First-principles data

When the band of the symmetric C-H stretch of CH3 bonded to Si (3 modes per cell) at the reacting site before the step O-SiMe3* + SiCl4 → O-SiCl3* + SiMe3Cl (earlier: SiMe3(NMe2) binds at O-H and loses NMe2 as HNMe2) on SiO$_2$(101) (α-cristobalite, 4.9 single silanols/nm²) (1.6 nm² cell) is calculated with PBEsol (remark: not checked against measurements; rough, from few k-points), the IR band intensity per simulation cell (sum over both field directions parallel to the surface) is 6.9 km/mol.

We ran rev-vdW-DF2 on the band of the bend of OH bonded to two Hf (mixed with the Hf-O stretch of OH bonded to two Hf; the 4th highest in wavenumber of 4 such; one mode per cell) at the reacting site after the step O-HfCl3* + H2O → O-HfCl2(OH)* + HCl (earlier: HfCl4 binds at O-H and loses Cl as HCl) on hydroxylated m-HfO$_2$($\bar{1}$11) (2.3 terminal OH and 2.3 μ-OH per nm²) (1.3 nm² cell) (remark: not checked against measurements; the product may have lower forms) and found that its absolute IR intensity A per cell (E-field perpendicular to the surface) is 13 km/mol.

We ran PBEsol on the band of the antisymmetric Al-N stretch of N bonded to three Al and Si (mixed with the skeletal bend at Al bonded to four N; the higher in wavenumber of 2 such; 2 modes per cell) at the reacting site after the step SiMe3(NMe2) → SiMe3* + NMe2* on bare AlN(10-10) (0.9 nm² cell) (remark: not checked against measurements; the product may have lower forms) and found that its absolute IR intensity A per cell (E-field perpendicular to the surface) is 1.1 km/mol.

When the band of the O-H stretch of weakly hydrogen-bonded OH bonded to three La (the higher in wavenumber of 2 such; one mode per cell) at the reacting site before the step O-HfCl3* + H2O → O-HfCl2(OH)* + HCl (earlier: HfCl4 binds at O-H and loses Cl as HCl) on hydroxyl-terminated hexagonal La$_2$O$_3$(0001) with a surface OH density of 10.0 nm⁻² (1.2 nm² cell) is calculated with r²SCAN+rVV10 (remark: not checked against measurements; one of several forms of this termination), the absolute IR intensity A per cell (E-field perpendicular to the surface) is 15 km/mol.

When the band of the C-H stretch of CH3 bonded to N (the higher in wavenumber of 2 such; 2 modes per cell) at the reacting site after the step SiMe3(NMe2) → SiMe3* + NMe2* on bare InAs(110) surface (1.6 nm² cell) is calculated with PBEsol (remark: not checked against measurements; the product may have lower forms), the absolute IR intensity A per cell (E-field perpendicular to the surface) is 82 km/mol.

When the band of the antisymmetric Si-C stretch of CH3 bonded to Si (mixed with the rock of CH3 bonded to Si; 2 modes per cell) at the reacting site after the step Ge-H* + SiMe3(NMe2) → Ge-SiMe3* + HNMe2 on Ge(100)-(2×1):H with one H bonded to each Ge of every dimer (1.3 nm² cell) is calculated with PBEsol (remark: not checked against measurements; the product may have lower forms), the absolute IR intensity A per cell (E-field perpendicular to the surface) is 0.1 km/mol.

We ran PBEsol on the band of the bend of CH bonded to two C and Ru (mixed with the C-C stretch of CH bonded to two C and Ru; the 2nd highest in wavenumber of 7 such; one mode per cell) at the reacting site after the step aniline → NHPh* + H* (aniline dissociates at a bond to H) on pristine Ru(0001) (1.0 nm² cell) (remark: not checked against measurements; the product may have lower forms) and found that its absolute IR intensity A per cell (E-field perpendicular to the surface) is 0.3 km/mol.

When the band of the bend of NH bonded to two Si (the higher in wavenumber of 2 such; 2 modes per cell) at the reacting site before the step N-H* + MoF6 → N-MoF5* + HF on β-Si3N4(0001) with 6.0 NH2 and 6.0 NH per nm² (1.5 nm² cell) is calculated with rev-vdW-DF2 (remark: not checked against measurements; other bonds also changed, which the equation doesn't show), the absolute IR intensity A per cell (E-field perpendicular to the surface) is 25 km/mol.

When the band of the Si-H stretch of SiH bonded to two Cl and Si (one mode per cell) at the reacting site after the step SiHCl3(g) → SiHCl2* + Cl* (at the two atoms of one dimer (bare Si and bare Si)) on Cl/Si(001)-(2×1) (fully covered apart from the reacting sites) (2.4 nm² cell) is calculated with r²SCAN+rVV10 (remark: not checked against measurements; the product may have lower forms), the absolute IR intensity A per cell (E-field perpendicular to the surface) is 0.1 km/mol.

When the band of the umbrella of CH3 bonded to Ir (one mode per cell) at the reacting site before the step Me* + H* → CH4 (earlier: CH4 dissociates at a bond to H) on pristine Ir(111) (1.0 nm² cell) is calculated with PBEsol (remark: not checked against measurements), the absolute IR intensity A per cell (E-field perpendicular to the surface) is 0.9 km/mol.

When the band of the bend of OH bonded to two Zn (the higher in wavenumber of 2 such; one mode per cell) at the reacting site after the step O-H* + HfCl4 → O-HfCl3* + HCl on amorphous InGaZnO4 with 6.9 OH per nm² (1.2 nm² cell) is calculated with rev-vdW-DF2 (remark: not checked against measurements; one small patch, and a learned potential made the glass; the product may have lower forms), the absolute IR intensity A per cell (E-field perpendicular to the surface) is 1.0 km/mol.

When the band of the rock of CH3 bonded to C (mixed with the C-C stretch of CH3 bonded to C; the highest in wavenumber of 8 such; 2 modes per cell) at the reacting site after the step SiH3(NiPr2) → SiH3* + NiPr2* on bare Mo(110) (1.1 nm² cell) is calculated with rev-vdW-DF2 (remark: not checked against measurements; the product may have lower forms), the absolute IR intensity A per cell (E-field perpendicular to the surface) is 5.8 km/mol.

We ran r²SCAN+rVV10 on the band of the O-H stretch of hydrogen-bonded OH bonded to two Al (the lower in wavenumber of 2 such; one mode per cell) at the reacting site after the step O-SiMe3* + AlMe3 → O-AlMe2* + SiMe4 (earlier: SiMe3(NMe2) binds at O-H and loses NMe2 as HNMe2) on hydroxylated α-Al2O3(0001), with 15.3 bridging OH per nm² (1.4 nm² cell) (remark: not checked against measurements; the product may have lower forms) and found that its absolute IR intensity A per cell (E-field perpendicular to the surface) is 230 km/mol.

We ran rev-vdW-DF2 on the band of the rock of CH3 bonded to Si (the 3rd highest in wavenumber of 3 such; one mode per cell) at the reacting site before the step SiMe3* → SiMe2* + Me* (earlier: SiMe3(NMe2) dissociates at its bond to NMe2) on pristine Al(111) (1.1 nm² cell) (remark: not checked against measurements) and found that its absolute IR intensity A per cell (E-field perpendicular to the surface) is 0.1 km/mol.